Within r2SCAN-D4//ωB97X-D3(BJ), the gas-phase dissociation Al(NEtMe2) → Al + NEtMe2 (remark: not checked against measurements) is found to have a bond dissociation energy at 0 K of 0.72 eV.

Within r2SCAN+rVV10//rev-vdW-DF2, adsorbed SiH(CH₃)₃ on Cu(111) (remark: the same calculation in rev-vdW-DF2 missed its lab check) is found to have an E_ads (negative if bound) of -0.70 eV and a ΔEf (vs. CH₄(g), SiH₄(g), H₂(g)) of 0.04 eV.

H interstitial near the interface of noncrystalline SiO₂ on noncrystalline InGaZnO₄ (model 2) (amorphous SiO₂ layer, 4.0 Å away from interface 2, bonded to 1 oxygen when the charge is +1 and to 1 silicon when it is -1, Fermi level at the top of the valence band of amorphous InGaZnO₄, with respect to H₂ molecules) was studied in r2SCAN (remark: one site in one model; its depth differs with its charge; not checked against measurements), where its ΔEf, charge state +1 equals -2.39 eV.

adsorbed Mo(CH₂CHCHCH₂)₂ on Mo(110) was studied in rev-vdW-DF2, where its nearest-neighbor distance from adsorbate Mo to surface Mo equals 2.41 Å, its shortest adsorbate-to-substrate C–Mo bond distance equals 2.16 Å, its shortest adsorbate-to-substrate H–Mo bond distance equals 2.11 Å, its maximum Mo–C bond distance in the adsorbate equals 2.49 Å, its d_max(C-C) within the adsorbate equals 1.49 Å and its carbon–hydrogen bond length in the adsorbate equals 1.14 Å.

Ru on Al's site in α-Al2O3 (space group R-3c) (net spin 2 μB at charge +1 and 1 μB at charge 0) was studied in HSE06, where its mass-weighted atomic displacement between the relaxed +1 and 0 charge states equals 0.92 amu^½ Å and its largest single-atom relaxation between charge states +1 and 0 equals 0.09 Å.

Within RPBE on r2SCAN geometries, zirconium-site ruthenium in B₂Zr (space group P6/mmm) (remark: not checked against measurements; may not be converged with the cell's size) is found to have a solution energy of Ru relative to bulk Ru and bulk Zr of 4.28 eV.

Within LAK with a full core hole on r2SCAN geometries, an O atom (neighbours Ga at 1.86 Å (which has 4 O), Zn at 1.91 Å (4 O), Zn at 2.10 Å (5 O), Ga at 2.29 Å (5 O); 2.37 Å from the defect) at an O vacancy (charge +2; the missing O was bonded to 2 In, 1 Ga and 1 Zn; nearest metals Ga at 2.2 Å, Zn at 2.4 Å, In at 2.4 Å, In at 3.0 Å and Zn at 3.4 Å) in amorphous InGaZnO4 (1 eV broadening, energy scale calibrated to ZnO's measured peak) (remark: such values missed their lab check; a learned potential made the glass) is found to have an O K-edge absorption threshold (taken at a cross-section of 0.25 Mb) of 531.74 eV, a center of mass of the O K-edge XAS spectrum between 528 and 548 eV of 538.75 eV, an O K-edge XAS peak position (1st of 3 peaks) of 534.7 eV, an O K-edge absorption peak energy (2nd of 3 peaks) of 539.6 eV and a hν at O K-edge XAS peak 3 of 3 of 541.7 eV.

Within r2SCAN-D4//ωB97X-D3(BJ), gaseous IrI2⁺ (triplet, cation of: iridium diiodide) (remark: a ground state's spin is unsure) is found to have an Eel(quintet) − Eel(triplet) of -0.10 eV.

The reaction HfCl4 → HfCl3* + Cl* at a full inhibitor layer of acetic acid (bound by AcOH → C2H3O2* + ½ H2; 6.8 per nm²) on pristine Co(0001) (slab cell with a surface area of 1.47 nm²) was studied in r2SCAN+rVV10 (remark: not checked against measurements; the inhibitors move aside, over an unknown barrier), where its energy change of reaction from isolated reactants to adsorbed products equals -0.96 eV.

Within r2SCAN, a Ga dangling bond (backed by three N) with added Cl near the interface of Al2SiO5 on GaN(0001) (0.8 Å into the GaN from interface 1, the Ga face, (0001), of GaN against Al2SiO5) (remark: one site in one model; a metastable level in HSE06; a lower structure may be missing; the passivant also bonds to other atoms; includes a wider rearrangement of the stack; the same calculation in HSE06 missed its lab check) is found to have an E(+2/+1) − EV, with EV of GaN of 0.29 eV.

Within PBEsol, nickel-site silver in NiSi₂ (space group Fm-3m) (remark: not checked against measurements) is found to have a diagonal component of the isotropic elastic dipole tensor, P11 = P22 = P33 (positive for lattice expansion) of 14.3 eV.

Within r2SCAN+rVV10, La-doped tetragonal (P42/nmc) Hf₀.₅Zr₀.₅O₂ with La on 6.25% of cation sites and compensating vacancies on 1.56% of O sites (cell and ions relaxed to zero stress, single Hf₁₅Zr₁₅La₂O₆₃ SQS cell) (remark: the tetragonal cell is distorted, and is tetragonal only on average) is found to have an effective coordination number around La of 7.0, a mean interatomic distance from La to its bonded neighbors of 2.420 Å, an effective coordination number around Hf of 6.4, a mean interatomic distance from Hf to its bonded neighbors of 2.125 Å, an effective coordination number around Zr of 6.8 and a mean interatomic distance from Zr to its bonded neighbors of 2.160 Å.

The etch step (*O)4Si + HF(g) + NH3(g) → (*O)3SiF + *OH + NH3(g) (HF breaking the Si-O back bond, with NH3 as the proton's relay) on bare α-quartz SiO2(0001), closed by siloxane bridges (1.44 nm² slab model) was studied in rev-vdW-DF2//r2SCAN+rVV10 (remark: not checked against measurements), where its pre-reaction coadsorption energy of the two molecules (negative values indicate binding) equals -0.92 eV and its ΔE_rxn (separated reactants → separated products, best site found) equals -1.07 eV.

Within r2SCAN+rVV10//rev-vdW-DF2, a layer of adsorbed OH on Si-terminated ZrSi₂(021) (lattice parameters c < a < b) (lateral cell area: 0.92 nm²) (remark: not checked against measurements; the surface itself rearranges; at best metastable in rev-vdW-DF2) is found to have an adlayer formation energy per adsorbate at 13.1/nm², with gaseous H₂O and H₂ as reference states of -1.29 eV.

Within r2SCAN on r2SCAN+rVV10 geometries, a self-supporting (112)-cut sheet of tetragonal anatase (I41/amd) TiO₂ made up of 6 layers of cations (with 3 adsorbed H₂O per face in a 29 Å² surface unit cell) (remark: not checked against measurements; these methods wrongly put other TiO2 phases below rutile) is found to have a 0 K formation energy E_f relative to bulk rutile (P42/mnm) and H₂O(g) of -233.6 meV per cation and a bulk transformation energy from rutile (P42/mnm) to the polymorph from which the slab was cut of -42.5 meV per cation.

Pt2Mo-type Ni₂V (r2SCAN-optimized geometry with lattice parameters a < b < c) was studied in r2SCAN + Boltzmann transport with a constant mean free path (remark: this method missed its lab check; a component's sign depends on the scattering that is assumed; so anisotropic that a polycrystal's value can lie far from the mean), where its ordinary Hall effect (OHE) coefficient in a weak a-axis magnetic field at 295 K (negative for electrons) equals 0.540 ×10⁻¹⁰ m³/C, its initial slope dρ_H/dB of the ordinary Hall resistivity for B ∥ b at 295 K (negative if electron-like) equals -0.248 ×10⁻¹⁰ m³/C, its low-field ordinary Hall coefficient RH at 295 K for B ∥ c equals 0.774 ×10⁻¹⁰ m³/C and its ordinary Hall effect (OHE) coefficient averaged over orientations at 295 K (weak field, negative for electrons) equals 0.355 ×10⁻¹⁰ m³/C.

Within ωB97M-V//ωB97X-D3(BJ), the gas-phase dissociative ionization e⁻ + CH2Br → CH2 + Br⁺ + 2 e⁻ (remark: not checked against measurements) is found to have a thermochemical threshold at 0 K of 15.06 eV.

Within HSE06 on r2SCAN geometries, a Ga atom (bonded to 4 O; 3.22 Å from the defect) at an O vacancy holding one H (charge +1; as H on metal; the missing O was bonded to 1 In, 1 Ga and 2 Zn; nearest metals Ga at 1.8 Å, Zn at 1.9 Å, In at 2.4 Å, Zn at 2.6 Å and Ga at 3.6 Å) in a-InGaZnO (In:Ga:Zn = 1:3:2) (remark: such values missed their lab check; a learned potential made the glass) is found to have a ⁷¹Ga QCC (C_Q) of 15.4 MHz.

Within HSE06 on r2SCAN geometries, an In atom (bonded to 6 O at 2.11 to 2.28 Å) in amorphous indium-gallium oxide (1:1 In:Ga) (quenched sample no. 3, free of defects) (remark: such values missed their lab check, which had only other elements; a learned potential made the glass) is found to have a ¹¹⁵In C_Q of 77 MHz.

Within HSE06, carbon-site fluorine complexed with an interstitial oxygen atom in 4H-CSi (4H polytype, charge 0, spin 1/2, on the quasi-cubic site of C, about Cs symmetry, nucleus: Si with 4 C at 1.88 to 1.89 Å, 2.91 Å from the atom with the most spin, mean of 2 alike) (remark: probably depends on the cell's size; the isotropic part lacks core polarization) is found to have a weakest principal silicon-29 hyperfine coupling of -15.4 MHz, a ²⁹Si A-tensor principal component of second-largest magnitude of -15.5 MHz and a largest-magnitude principal value of the ²⁹Si hyperfine tensor of -16.1 MHz.

Within r2SCAN, A15 Mo3Si (space group Pm-3n) (remark: not checked against measurements) is found to have a total Fermi surface area, summed over both spins of 31.8 Å⁻², a mean Fermi velocity vF of 6.72 ×10⁵ m/s and an electronic density of states at the Fermi energy, N(EF) of 0.438 states/(eV atom).

gaseous Y(iPr-fmd)2 (name: bis(N,N'-diisopropylformamidinato)yttrium) was studied in binary-encounter-Bethe (BEB) theory on Hartree-Fock orbitals with an ωB97M-V threshold (remark: not checked against measurements; Hartree-Fock's electronic state may differ from DFT's), where its total electron-impact ionization cross section Q_ion(50 eV) equals 44.9 Å², its total electron-impact ionization cross section Q_ion(70 eV) equals 47.6 Å², its total electron-impact ionization cross section Q_ion(100 eV) equals 46.4 Å², its total electron-impact ionization cross section Q_ion(200 eV) equals 36.9 Å², its total electron-impact ionization cross section Q_ion(500 eV) equals 21.6 Å² and its total electron-impact ionization cross section Q_ion(1000 eV) equals 13.1 Å².

Within r2SCAN, an O atom (bonded to 2 In and 1 Zn; 3.77 Å from the defect) at an O vacancy (charge +2; the missing O was bonded to 1 In, 1 Ga and 2 Zn; nearest metals Zn at 2.0 Å, Zn at 2.3 Å, In at 2.6 Å, Ga at 2.6 Å and In at 3.3 Å) in a-InGaZnO (In:Ga:Zn = 3:1:2) (remark: such values missed their lab check; a learned potential made the glass) is found to have a ¹⁷O quadrupole coupling C_Q (eQV_zz/h) of 5.63 MHz and an EFG asymmetry parameter η of 0.45.

Within RPBE//rev-vdW-DF2, the reaction 21/4 RhSi(s) + RhF6(g) → 5/4 Rh5Si3(s) + 3/2 SiF4(g) (remark: this method missed its lab check, putting depositions too far uphill) is found to have an E_elec(products) − E_elec(reactants) of -13.30 eV, a reaction free energy at 200 °C with each gas at 1 bar of -13.74 eV, a reaction free energy at 300 °C with each gas at 1 bar of -13.84 eV and a reaction free energy at 400 °C with each gas at 1 bar of -13.93 eV.